DFT results

1. orthorhombic Cu₄Mg₂SiGeSe₄S₄ in Amm2: DFT (LDA) (remark: doubtful: it includes the strain energy of another functional's geometry) E_mix (ref. Cu₄Mg₂SiGeS₈ and Cu₄Mg₂SiGeSe₈, both Amm2) 5.132 meV per atom